monoclinic Ca2LaInSeS3 [Pm, No. 6]
functional: PBEsol
average volume per atom: 25.2 Å^3/atom

tetragonal ordered Ta0.875Nb0.125 [I4/mmm, No. 139]
functional: r2SCAN
near-Fermi-level density of states (DOS, window half-width ≈ 0.4 eV): 1.292 states/eV per atom

tetragonal AuGa2 [I4/mmm, No. 139], at a (001) biaxial strain of -1%
functional: PBEsol
near-Fermi-level density of states (DOS, window half-width ≈ 0.4 eV): 0.287 states/eV per atom

tetragonal PdZn3 [I4/mmm, No. 139]
functional: PBEsol
near-Fermi-level density of states (DOS, window half-width ≈ 0.2 eV): 0.310 states/eV per atom

tetragonal CaPb4Se5 [I4/m, No. 87]
functional: HSE06
formation energy from the elements: -0.93 eV/atom

rhombohedral Pd2Ni3 (10-11) [R-3m, No. 166], 4.5 Å slab
functional: r2SCAN
near-Fermi-level density of states (DOS, window half-width ≈ 0.2 eV): 1.167 states/eV per atom
degree of spin polarisation around E_F: -61.06 %
highest spin moment of any atom: 0.990 Bohr magnetons

ScRhAu2 [P4/mmm], W substituting for Sc, 1 in 8
functional: HSE06
near-Fermi-level density of states (DOS, window half-width ≈ 0.4 eV): 0.306 states/eV per atom

orthorhombic PtPd4AgAu3 [Imm2, No. 44]
functional: PET-OMAD-S (machine-learned potential)
transverse elastic wave velocity in the polycrystal: 1.734 km/s
Debye temperature from elastic constants: 233.5 K